DFT results

Within r2SCAN ΔSCF on r2SCAN+rVV10 geometries, a Cl atom (bonded to Mo; one of 3 alike) of intact adsorbed MoOCl4 on hydroxylated α-Al2O3(0001), with 15.3 bridging OH per nm² (coverage 0.73 per nm²) (remark: not checked against measurements; a bond of the surface opens; less sure, as electrons probably drifted into a level that the hole pulls down; a charge-transfer final state, so the main line may lie higher) is found to have an EB(Cl 2p3/2) − EB(Cl 2p3/2, Cl bonded to Mo in MoOCl4 gas) of -3.09 eV and an electronic relaxation part of the chlorine 2p3/2 XPS shift, referenced to Cl attached to Mo in MoOCl4 vapour of -1.35 eV.
A Cl atom (in Cl3Hf; bonded to Hf, and to Hf of the surface; Cl-Hf 2.58 Å, Cl-surface Hf 2.73 Å) of the adsorbed product of the step O-H* + HfCl4 → O-HfCl3* + HCl on hydroxylated m-HfO2(-111) with terminal and bridging OH coverages of 2.3 and 2.3 nm⁻² (coverage = 0.76/nm2) was studied in HSE06 ΔSCF on r2SCAN+rVV10 geometries (remark: not checked against measurements; the product may have lower forms), where its EB(Cl 2p3/2) − EB(Cl 2p3/2, Cl bonded to Hf in HfCl4 gas) equals -2.56 eV.
Within LAK + Boltzmann transport with a constant relaxation time, ε-Cu3Sn (Pmmn, No. 59) (r2SCAN cell and atomic positions, with b > c > a) (remark: the same calculation in r2SCAN missed its lab check on Hall coefficients for a constant mean free path) is found to have a low-field ordinary Hall constant at 295 K for a field applied along the a direction (positive if hole-like) of 0.080 ×10⁻¹⁰ m³/C, a normal Hall coefficient at 295 K (low field along b, negative for n-type conduction) of 0.549 ×10⁻¹⁰ m³/C, an ordinary Hall resistivity per unit field ρH/B at 295 K for weak B along c (negative for electron-like conduction) of 1.22 ×10⁻¹⁰ m³/C and a low-field ordinary Hall constant at 295 K, averaged over field directions (positive if hole-like) of 0.616 ×10⁻¹⁰ m³/C.
the Sr + Ta system (two neutral atoms in free space) (CM-frame energies, classical scattering off the repulsive wall of the lowest electronic state found) was studied in scalar-relativistic LDA (remark: not checked against measurements), where its momentum-transfer cross section at 100 eV equals 5.01 Å², its momentum-transfer cross section at 300 eV equals 3.22 Å², its momentum-transfer cross section at 1000 eV equals 1.82 Å² and its momentum-transfer cross section at 3000 eV equals 1.01 Å².
the gas-phase dissociative electron attachment e⁻ + PdCp(OH) → PdCp + OH⁻ was studied in ωB97M-V//ωB97X-D3(BJ) (remark: not checked against measurements; a ground state's spin is unsure; a structure keeps a stray imaginary mode), where its thermochemical threshold at 0 K equals 0.81 eV.
The band of the N-H stretch of hydrogen-bonded NH2 bonded to two Si (the lower in wavenumber of 2 such; one mode per cell) at the reacting site before the step N-MoCl4* + NH3 → N-MoCl3(NH2)* + HCl (earlier: MoCl5 binds at N-H and loses Cl as HCl; one surface proton had also moved) on β-Si3N4(0001) with 6.0 NH2/nm² and 6.0 NH/nm² (supercell cross-section 1.5 nm²) was studied in DFT (PBEsol), where its mean bond length ⟨r⟩ of the stretching bonds equals 1.082 angstrom.
Within scalar-relativistic PBE0, the Rb + Nb system (two neutral atoms in free space) (CM-frame energies, classical scattering off the repulsive wall of the lowest electronic state found) (remark: not checked against measurements) is found to have a momentum-transfer cross section at 100 eV of 4.98 Å², a momentum-transfer cross section at 300 eV of 3.09 Å², a momentum-transfer cross section at 1000 eV of 1.63 Å² and a momentum-transfer cross section at 3000 eV of 0.846 Å².
the gas-phase dissociation MoCp(CO)2 → MoCp(CO) + CO was studied in B2GP-PLYP-D3(BJ)//ωB97X-D3(BJ) (remark: not checked against measurements; a ground state's spin is unsure; spin-contaminated), where its bond dissociation energy at 0 K equals 2.21 eV.